Computed values

1. CsCl-type NiAl(110) / Si-terminated fluorite NiSi2(111) junction, from bottom to top, interface supercell of 12:11 surface cells, strain no more than 1.8%, close-packed rows 6° off those of the crystal before: DFT (r2SCAN) (remark: this method missed its lab check; an idealized interface) work of adhesion (between the lower NiAl and the upper NiSi2) 2.05 J/m²
2. W at the Σ3 (110) twist grain boundary in bcc Mo, substituting for Mo, 2.37 solute atoms per nm²: DFT (r2SCAN) (remark: the solute's site lies off the boundary plane) shortest W-Mo distance 2.71 Å, Bader charge of the W solute -0.14 e, expansion normal to the boundary, relative to the clean one 0.00 Å
3. TiI4 + AlH2 → AlH2I + TiI3 reaction with all species adsorbed on Al-terminated Al3Ti(110): optB88-vdW//rev-vdW-DF2 (remark: this method puts whole depositions too far uphill) reaction energy (each species adsorbed separately) -0.26 eV
4. the reaction Al(CH3)F2* → AlF2* + CH3* on Al-terminated Al3Ta(110): harmonic transition-state theory on optB88-vdW//rev-vdW-DF2 (remark: the same calculation in rev-vdW-DF2 missed its lab check on barriers) log10 of the forward rate constant in s⁻¹ (200 °C) 2.2, log10 of the forward rate constant in s⁻¹ (300 °C) 4.0, log10 of the forward rate constant in s⁻¹ (400 °C) 5.3, log10 of the backward rate constant in s⁻¹ (300 °C, per site at unit coverages) 10.8, log10 of the reaction probability per collision from the gas (300 °C) 0.0
5. layer-doped t-HfO$_{2}$ (P42/nmc, Y cation fraction 6.25%, adjacent cation planes parallel to the polar phase's ac plane filled in succession, charge compensated by vacancies on 1.56% of the O sublattice), no applied stress or strain, modeled with a Hf$_{30}$Y$_{2}$O$_{63}$ cell: DFT-PBEsol (remark: the same calculation in r2SCAN+rVV10 missed its lab check; the tetragonal cell is distorted, and is tetragonal only on average) energy relative to the polar Pca21 phase 40.2 meV per formula unit
6. TiO$_{2}$ (α-PbO$_{2}$ prototype, 8 f.u.) with 1 Be-for-Ti and 1 W-for-Ti substitutions, lowest-energy configuration found, zero stress, space group P1: HSE06 on r²SCAN+rVV10 geometries (remark: not checked against measurements; the α-PbO2-type cell is partly reconstructed; the α-PbO2-type cell's phonons weren't tested) theoretical band gap 3.79 eV
7. α-silicon nitride (P31c, #159), S substitutional on N, Wyckoff 6c, CN = 3 (Si), d$_{avg}$ = 1.73 Å: DD-RSH-CAM (remark: a charge may not be stable; the carriers may be the host's own; this method missed its lab check) lowest stable charge -4 e
8. the gas-phase reaction SiH2(NHtBu)2 + NH3 → SiH2(NH2)(NHtBu) + tBuNH2: ωB97M-V//PBE0-D3(BJ) (remark: not checked against measurements) reaction enthalpy at 298 K 3.5 kJ/mol, Gibbs energy of reaction at 298 K and 1 bar -7 kJ/mol, Gibbs energy of reaction at 500 K and 1 bar -17 kJ/mol, Gibbs energy of reaction at 700 K and 1 bar -27 kJ/mol
9. amorphous MoO$_{3}$ slab with a surface OH density of 4.1 per nm², modeling the native oxide on molybdenum, reaction O-H* + Hf(NMe2)4 → O-Hf(NMe2)3* + HNMe2 (Hf(NMe2)4 = tetrakis(dimethylamido)hafnium) at a full inhibitor layer of aniline (bound by aniline + OH* → C6H6N* + H2O; 2.7 per nm²), A = 1.46 nm² per cell: optB88-vdW//r²SCAN+rVV10 (remark: not checked against measurements; a structure isn't fully relaxed; one patch of a glass that a learned potential made) reaction energy (from the separated reactants to the separated products) -2.12 eV
10. gas-phase electron-impact dissociative ionization GaOCl + e⁻ → Cl⁺ + GaO + 2e⁻: CCSD(T)//ωB97X-D3(BJ) (remark: not checked against measurements) thermochemical threshold energy at 0 K 16.63 eV
11. gaseous SiCl3(NEt2)⁻, doublet, anion of: trichloro(diethylamino)silane: ωB97X-D3(BJ) highest Hirshfeld spin population on one Cl atom 0.19, Hirshfeld spin population on the diethylamido ligand 0.06
12. tetragonal B$_{4}$Rh$_{4}$Y (P4$_{2}$/nmc, #137), r2SCAN lattice parameters and atomic positions: hybrid DFT (HSE06) product ρλ of resistivity and mean free path (constant mean free path, along a) 12.8 ×10⁻¹⁶ Ω m², product ρλ of resistivity and mean free path (constant mean free path, along c) 17.2 ×10⁻¹⁶ Ω m², product ρλ of resistivity and mean free path (constant mean free path, from the conductivity's mean over directions) 14.0 ×10⁻¹⁶ Ω m²
13. first transition state for cleavage of the In–P bond in the InP cluster model InCl$_{2}$(H$_{2}$O)-PH$_{2}$ by OH⁻ in aqueous solution, 3 further explicit waters, etchant at 1 mol/L, hydrolysis; at this point: 3 H transfers: B3LYP-D4/C-PCM In-P distance (bond to the leaving group) 2.550 Å, magnitude of the imaginary frequency 1174 cm-1
14. reaction Ir(acac)3* → Ir(CH3C(O)CC(CH3)O)(acac)2* + H* on Ir(111) precovered with 23.6 B per nm², 1.61 nm² cell, acac: acetylacetonate: rev-vdW-DF2 (remark: this method missed its lab check on clean surfaces' barriers; the surface itself rearranges; the layer rearranges into a higher form than its reference, and a lower one may exist; the search may have missed a lower arrangement of the layer) reverse activation barrier from the separately adsorbed products 4.73 eV
15. monoclinic HfO2 (P21/c), Al on Hf's site next to a vacancy of O, charge +2, spin 1/2, on the O site with 3 Hf at a mean 2.08 Å, about C1 symmetry, nucleus: Al with 5 O at 1.85 to 1.91 Å, part of the defect, 1.86 Å from the atom with the most spin: r²SCAN on HSE06 geometries (remark: the isotropic part lacks core polarization) isotropic ²⁷Al hyperfine coupling a -27.1 MHz, axial ²⁷Al hyperfine coupling b (A∥ = a + 2b) 1.01 MHz
16. gaseous MnBr3, name: manganese tribromide: ωB97M-V//ωB97X-D3(BJ) (remark: not checked against measurements; spin-contaminated) vertical ionization energy 10.27 eV
17. amorphous InGaZnO4 (cooled at 270 K/ps), O atom (bonded to 2 Ga and 2 Zn; 3.51 Å from the defect) at an O vacancy (charge +2; the missing O was bonded to 2 Ga and 1 Zn; nearest metals Ga at 2.1 Å, Ga at 2.7 Å, Zn at 2.7 Å, Ga at 3.4 Å and Zn at 3.9 Å): DFT (r2SCAN) (remark: such values missed their lab check; a learned potential made the glass) quadrupole coupling C_Q of ¹⁷O 1.81 MHz, field-gradient asymmetry η 0.83
18. oxygen interstitial defect in amorphous In-Ga-Zn oxide of metal composition In:Ga:Zn = 2:3:1, mean over sites, E$_{F}$ = E$_{CBM}$, vs. ½O$_{2}$: DFT (r2SCAN) (remark: a learned potential made the glass; not checked against measurements, and a related check on crystals missed) formation energy (charge 0) 0.79 eV, formation energy (charge -2) -1.09 eV
19. (0001) surface of AlN, hydrogen-terminated away from the reaction site, reaction Mg(C5H5)2(g) + NH2* → NH(MgC5H5)* + C5H6(g) (exchange with a surface group; the two bonds swap partners) at a surface Al atom, 0.75 ML H coverage, H on an adjacent Al, 1.00 nm² surface cell: HSE06-D3(BJ)//r²SCAN+rVV10 (remark: not checked against measurements; the surface rearranged as it relaxed) activation barrier (from an intermediate) 1.91 eV, transition-state energy (relative to the separated reactants) 0.02 eV, reverse barrier (from an intermediate) 1.59 eV
20. a-In–Ga–Zn–O with cation ratio In:Ga:Zn = 10:1:1, 14 O atoms (those within 4 Å of the defect) at an O vacancy holding two H (charge 0; as two H on metals; the missing O was bonded to 2 In, 1 Ga and 1 Zn; nearest metals Ga at 2.2 Å, Zn at 2.2 Å, In at 2.2 Å, In at 2.3 Å and In at 3.6 Å): DFT (r2SCAN) (remark: not checked against measurements; a learned potential made the glass) mean initial-state O 1s binding-energy shift (relative to the same atoms without the defect) 0.00 eV
21. the aqueous equilibrium [Sn(OH)6]²⁻ + Cl⁻ + H⁺ ⇌ [SnCl(OH)5]²⁻ + H2O: PBE0-D3(BJ)/SMD//B3LYP-D4 with no outer waters and a literature proton hydration energy (remark: not checked against measurements, and ωB97M-V/SMD's mean absolute error on binding constants is 8.1 log units) log10 of the equilibrium constant at 25 °C 16.4
22. indium(III) antimonide, Si substitutional on In: r²SCAN+rVV10 with HSE06 band edges + a hydrogenic model with r²SCAN's band mass (remark: an unsure finite-size correction; spin-orbit coupling matters here, and is left out; this method missed its lab check) transition level above valence band (+1/0) 0.36 eV, transition level below conduction band (+1/0) 0.00 eV
23. dried amorphous SiO2, with strained, exposed Si and 1.4 free OH per nm², C atom (in C6H10; bonded to 2 C, and to O of the surface) of reacted 3-hexyne (inserted into a surface Si-O bond), coverage 0.69 per nm²: PBEsol ΔSCF on r²SCAN+rVV10 geometries (remark: not checked against measurements; one small patch, and a learned potential made the glass; the surface is metastable, as it has a lower form; other products may be lower) core-level C 1s binding-energy shift (relative to C bonded to 2 C in gaseous hexyne) 2.01 eV
24. Ti atom occupying an W site in amorphous W$_{36}$Si$_{14}$N$_{50}$, avg. over sites: RPBE on r²SCAN geometries (remark: not checked against measurements; a learned potential made the glass) substitution energy (against bulk Ti and bulk W) -2.28 eV
25. Cu$_{2}$O(111) clean surface, reaction SiMe3(NMe2) → SiMe3* + NMe2* (dissociative adsorption), A = 1.24 nm² per surface cell: r²SCAN+rVV10 (remark: the reference surface relaxed to a lower form) length of the new Si-O bond in the product 1.71 Å, length of the new N-Cu bond in the product 1.82 Å
26. Sc–O bond cleavage in ScF$_{2}$(H$_{2}$O)-OSc(OH)$_{2}$(H$_{2}$O) (a cluster model of Sc$_{2}$O$_{3}$) by F⁻ in aqueous solution, extra explicit waters: 3, etchant: 1 M, path: new group binds to the metal first: ωB97M-V/C-PCM//B3LYP-D4 (remark: this method missed its lab check; includes the metal's uptake of water; the metal may hold too few waters; forms with a further bridge, which can be much lower, were left out) Gibbs energy of the reactant complex relative to the separated reactants (25 °C) -94.0 kJ/mol, Gibbs energy of the first transition state relative to the separated reactants (Sc-F forms, 25 °C) -81.7 kJ/mol, Gibbs energy of the intermediate relative to the separated reactants (with the bond whole and a new group other than water on the metal, 25 °C) -142.0 kJ/mol, Gibbs energy of the second transition state relative to the separated reactants (Sc-O breaks, 25 °C) -77.3 kJ/mol, Gibbs energy of the product complex relative to the separated reactants (25 °C) -104.5 kJ/mol
27. a-In–Ga–Zn–O with cation ratio In:Ga:Zn = 1:1:4, O atom (bonded to 1 Ga and 2 Zn; 3.49 Å from the defect) at interstitial H (charge +1; as a hydroxyl; nearest metals Zn at 2.3 Å, Zn at 2.4 Å, Zn at 2.5 Å, Zn at 2.6 Å and In at 2.7 Å): DFT (r2SCAN) (remark: not checked against measurements; a learned potential made the glass; without the cell's charged background, about 0.2 eV higher per unit of positive charge; with the core hole its sign may differ) initial-state O 1s binding-energy shift (relative to its element's mean in the defect-free film) -0.27 eV, initial-state O 1s binding-energy shift (relative to the same atom without the defect) 0.00 eV
28. clean Ru(0001), (2,4-dimethylpentadienyl)(ethylcyclopentadienyl)ruthenium adsorbed on a full inhibitor layer of (dimethylamino)trimethylsilane (bound by SiMe3(NMe2) → SiC5H14N* + ½ H2; 1.9 per nm²), less one molecule per cell,, A = 1.57 nm² per cell: transition-state theory on r²SCAN+rVV10 (remark: not checked against measurements; with estimated vibrations) Arrhenius activation energy of molecular desorption (250 °C) 1.32 eV, log10 of the prefactor of molecular desorption in s⁻¹ (250 °C) 18.9, log10 of the rate constant of molecular desorption in s⁻¹ (150 °C) 3.1, log10 of the rate constant of molecular desorption in s⁻¹ (250 °C) 6.2, log10 of the rate constant of molecular desorption in s⁻¹ (350 °C) 8.2
29. orthorhombic BRe$_{3}$ (Cmcm, #63), relaxed using the r2SCAN functional, a the shortest axis and b the longest: r²SCAN + Boltzmann transport with a constant mean free path (remark: not checked against measurements) transverse orbital magnetoresistance Δρ/ρ (averaged over three axes, with field times mean free path at 100 T nm) 2.2 %, transverse orbital magnetoresistance Δρ/ρ (averaged over three axes, with field times mean free path at 1000 T nm) 39 %, longitudinal orbital magnetoresistance Δρ/ρ (averaged over three axes, with field times mean free path at 100 T nm) 1.1 %, longitudinal orbital magnetoresistance Δρ/ρ (averaged over three axes, with field times mean free path at 1000 T nm) 17 %
30. CH$_{2}$NC* fragmentation step giving CH$_{2}$* + CN* on an Cu(111) slab: optB88-vdW//rev-vdW-DF2 (remark: the same calculation in rev-vdW-DF2 missed its lab check) activation barrier from the adsorbed reactant 1.18 eV
31. Si-N bond scission by aqueous H$_{3}$PO$_{4}$ in Si(NH$_{2}$)$_{2}$F-NHSiH$_{3}$ (a model cluster for Si3N4), microsolvated by 4 extra waters, 1 mol/L etchant, associative route: LC-ωPBE-D3(BJ)/SMD//B3LYP-D4 (remark: this method missed its lab check; probably overstates the barrier, as another protonated group would leave first; ωB97M-V's Si-N barriers are far below those from measured etch rates) Gibbs energy barrier at 25 °C (largest rise from the reactants or any minimum reached first) 43.9 kJ/mol, log10 of the Eyring rate per bond in s⁻¹ (25 °C, 1 mol/L of etchant) 5.1
32. the aqueous cleavage of the Si-Si bond of SiH(SiH3)2-SiH3 (a cluster model of silicon) by HF with acetic acid, 3 further explicit waters, etchant at 1 mol/L, its parts already together, associative path: ωB97M-V/C-PCM//B3LYP-D4 (remark: this method missed its lab check) Gibbs energy of the reactant complex relative to the separated reactants (25 °C) 52.5 kJ/mol, Gibbs energy of the first transition state relative to the separated reactants (Si-F forms and 3 H transfers, 25 °C) 122.0 kJ/mol, Gibbs energy of the intermediate relative to the separated reactants (adduct, 25 °C) 102.1 kJ/mol, Gibbs energy of the second transition state relative to the separated reactants (Si-Si breaks and H transfer, 25 °C) 136.3 kJ/mol, Gibbs energy of the product complex relative to the separated reactants (25 °C) -37.5 kJ/mol